According to r2SCAN, RbAgF5 in #4 has a volume per atom of 16 A^3/atom. At the r2SCAN level, Mg2FeCoSi2 in #26 shows a volume per atom of 14 A^3/atom. At the r2SCAN level, Y5NiPb3 in #193 shows a mass density of 7.68 g/cm3, a formation energy with respect to competing phases of 20 meV atom⁻¹, a cohesive energy of the solid of 4.42 eV per atom and a total density of states (TDOS) at EF of 0.74 per eV per atom. According to r2SCAN+rVV10, Na2SrTa2O7 in #139 has a net magnetic moment μ of 0.0 μB per atom. At the HSE06 level, KNbCl6 in P-4n2 shows a calculated band gap of 3.3 eV. At the r2SCAN+U level, olivine lithium cobalt arsenate shows a mass density of 4.46 g/cm3 and a formation energy with respect to competing phases of 5 meV atom⁻¹. At the r2SCAN level, HfTa2B6 in #191 shows a mass density of 11.94 g/cm3, a cohesive energy of the solid of 7.42 eV per atom and a total density of states (TDOS) at EF of 0.21 per eV per atom. According to r2SCAN+U, CoGeF6 in #148 has a calculated band gap of 4.1 eV. At the r2SCANh level, NaMg4N3 in R-3m shows a calculated smallest direct band-gap energy Eg,dir of 2.09 eV, a mass density of 2.61 g/cm3 and a formation energy with respect to competing phases of 127 meV atom⁻¹. At the r2SCAN+U level, PbCrF4 in #127 shows a calculated band gap of 2.3 eV. At the r2SCAN+rVV10 level, Na2Hg3S4 in #72 shows a volume per atom of 24 A^3/atom. At the r2SCAN+rVV10 level, K3AgCr2O8 in #164 shows a bulk modulus B of 43 GPa. According to r2SCAN, Pb3WO6 in #14 has a mass density of 9.75 g/cm3, a formation energy with respect to competing phases of 66 meV atom⁻¹ and a cohesive energy of the solid of 5.03 eV per atom. At the r2SCAN+U+rVV10 level, Ba3CrO5 in #140 shows a net magnetic moment μ of 0.0 μB per atom. At the r2SCANh level, BaCuO2Br in #63 shows a net magnetic moment μ of 0.0 μB per atom. At the r2SCAN level, ReCoOs in Ama2 (no spin) shows a mass density of 18.63 g/cm3, a cohesive energy of the solid of 6.76 eV per atom and a total density of states (TDOS) at EF of 0.791 per eV per atom.